When BiSbNb₂O₈ (Cm) is calculated with HSE, the mean nearest-neighbour (NN) distance of bismuth for a coordination number of 7 is 2.512 Å and the mean nearest-neighbour (NN) distance of antimony for a coordination number of 7 is 2.480 Å.